Compound	System	Method	Remark	Molecular E_ads, negative for exothermic adsorption [eV]
OH-terminated amorphous SiO₂ (4.1 OH nm⁻²)	MoO2Cl2 adsorbed on a full inhibitor layer of butyltrihydroxysilane (bound by Si(nBu)(OH)3 + H* → SiC4H11O2* + H2O; 2.8 per nm²), in-plane cell area 1.45 nm²	ωB97M-V//r2SCAN+rVV10	not checked against measurements; one patch of a glass that a learned potential made; the slab has a lower form	-1.07